amorphous InGaZnO4 of low density (5.24 g/cm³), Zn atom (bonded to 5 O; 3.76 Å from the defect) at an O vacancy holding one H (charge -1; as H on metal; the missing O was bonded to 1 In, 2 Ga and 1 Zn; nearest metals Zn at 1.6 Å, In at 2.0 Å, Ga at 2.3 Å, In at 3.2 Å and Ga at 3.4 Å); r2SCAN (remark: not checked against measurements; a learned potential made the glass; it may ionize in a larger cell; metals trap two of the electrons, and in HSE06 such forms are almost never as stable as charge +1; without the cell's charged background, about 0.2 eV higher per unit of positive charge; with the core hole its sign may differ); initial-state ΔBE(Zn 1s) vs. the Zn mean in the defect-free film -0.56 eV; Zn 1s binding energy shift without final-state effects, relative to the same atom in the absence of the defect -0.11 eV